First-principles data

Calculations on Sb substituting for Pb (site 1 of 6) in Pb2SeTe in Pm (1 in 12) with DFT-r2SCAN yield a lattice parameter a of 7.777 angstrom, a b lattice parameter of 4.518 angstrom, a c-axis length of 10.97 angstrom, an average distance from the impurity site to the 6 nearest atoms of 3.053 angstrom and a relative change in volume per atom of -0.338 %.
With RPBE, we obtain for orthorhombic BiGaNi2(010) surface in #26 (12.0 Å film) (remark: doubtful: it includes the strain energy of another functional's geometry) an E_surf of 0.58 J m-2.
Calculations on 2H-CSi(10-10) surface in #186 (13.3 Å film, hydrogen-capped) with DFT-r2SCAN yield a slab thickness between the outermost non-H nuclei of 11.49 angstrom and a shortest distance between non-H atoms of 1.869 angstrom.
With DFT (LDA), we obtain for orthorhombic BiI4Li in #74 an electron band mass of 0.35 m₀.